{"formula": "BiAgSF2", "sg": "Cmcm", "xc": "r2SCAN shifted to the HSE06 gap + SOC", "direct-transition absorption onset at α = 1 × 10⁴ cm⁻¹ [eV]": 3.40, "calculated absorption onset energy minus bandgap [eV]": 0.52, "direct-transition absorption onset at α = 10 × 10⁴ cm⁻¹ [eV]": 3.61, "589 nm absorption coefficient due to k-conserving transitions [per μm]": 0.00, "theoretical maximum power conversion efficiency of a 0.5 μm thick solar cell from direct absorption [%]": 1.4}
{"formula": "Cs2Mo3O12Te", "sg": "P6_3", "xc": "r2SCAN shifted to the HSE06 gap", "direct-transition absorption onset at α = 1 × 10⁴ cm⁻¹ [eV]": 3.92, "calculated absorption onset energy minus bandgap [eV]": 0.04, "direct-transition absorption onset at α = 10 × 10⁴ cm⁻¹ [eV]": 4.55, "589 nm absorption coefficient due to k-conserving transitions [per μm]": 0.00, "theoretical maximum power conversion efficiency of a 0.5 μm thick solar cell from direct absorption [%]": 0.1}